DFT results

Calculations on the neutral P vacancy (site 2 of 3) in Ga4Al2N3P3 (P3m1) (36-atom supercell, referenced to the pure elements) with PET-OMat-S (machine-learned potential) yield a ΔE_f of 1.5 eV.
With RPBE, we obtain for a neutral Bi vacancy (site 1 of 2) in Na2AgBi3S6 (P-1) (24-atom cell, from the pure elements) (remark: doubtful: it includes the strain energy of another functional's geometry) a ΔE_f of 2.8 eV.
Calculations on a neutral In antisite on the Al site (site 1 of 2) in In2GaAl2Sb5 (Cm) (30-atom supercell, referenced to the pure elements) with SevenNet-l3i5 (machine-learned potential) yield a ΔE_f of 0.1 eV.
With rev-vdW-DF2, we obtain for the neutral W vacancy (site 1 of 2) in tungsten sulfoselenide (C2/m) (24-atom supercell, referenced to the pure elements) (remark: doubtful: it includes the strain energy of another functional's geometry) a ΔE_f of 5.0 eV.
Calculations on a neutral N vacancy (next to 2 Al, 2 In and 2 Sc) in Sc2InAl3N6 (Cm) (36-atom cell, from the pure elements) with LAK (remark: doubtful: it includes the strain energy of another functional's geometry) yield a ΔE_f of 3.4 eV.
Calculations on a neutral Al antisite on the Sb site (next to 4 Ga) in Ga2Al3As3Sb2 (P1) (30-atom supercell, referenced to the pure elements) with PBE (remark: doubtful: it includes the strain energy of another functional's geometry) yield a ΔE_f of 1.2 eV.
Calculations on the neutral Au vacancy in AuAg3 (P-6m2) (36-atom simulation cell, Ag-rich chemical potentials) with PBE (remark: doubtful: it includes the strain energy of another functional's geometry) yield a ΔE_f of 0.7 eV.
With PET-OMat-S+D3(BJ) (machine-learned potential), we obtain for the neutral S vacancy (next to 1 Mg and 3 Zn) in MgZn2S3 (R3m) (24-atom supercell, referenced to the pure elements) a ΔE_f of 4.1 eV.